Simulation summary

Calculations on cubic Zr9Co7In14 (Fm-3m) with r2SCAN meta-GGA yield an In 5p electron count per atom (filled states) of 2.2 and an indium 5p band centre (filled states only, Fermi level at zero) of -3.13 eV. Calculations on triclinic C16H14Cl3N3O (P-1) with r2SCAN+rVV10 yield a C 2p electron count per atom (filled states) of 2.7, an occupied C 2p band center relative to the valence band maximum of -5.30 eV, a H 1s electron count per atom (filled states) of 0.6, an occupied H 1s band center relative to the valence band maximum of -6.50 eV, an O 2p electron count per atom (filled states) of 5.0 and an occupied O 2p band center relative to the valence band maximum of -4.36 eV.